Simulation summary

We ran Boltzmann equation in r2SCAN+U on Ca3Mn2O7 in Cmc21 and found that its proportion of κ_lat due to intermode phonon tunnelling at 300 K (Boltzmann transport, r²SCAN+U) is 15.90 % and its average frequency-normalised phonon broadening at 300 K from r2SCAN+U Boltzmann transport calculations is 2.32 %. When Mn2OF3 in Imma is calculated with Boltzmann equation in r2SCAN+U, the proportion of κ_lat due to intermode phonon tunnelling at 300 K (Boltzmann transport, r²SCAN+U) is 11.40 % and the mean relative phonon linewidth at 300 K (r2SCAN+U) is 3.5 %. When bunsenite (nickel oxide) is calculated with Boltzmann equation in r2SCAN+U, the proportion of κ_lat due to intermode phonon tunnelling at 300 K (Boltzmann transport, r²SCAN+U) is 0.35 % and the average frequency-normalised phonon broadening at 300 K from r2SCAN+U Boltzmann transport calculations is 1.29 %. We ran Boltzmann equation in r2SCAN+U on copper molybdate-III and found that its proportion of κ_lat due to intermode phonon tunnelling at 300 K (Boltzmann transport, r²SCAN+U) is 6.86 % and its mean relative phonon linewidth at 300 K (r2SCAN+U) is 2.1 %.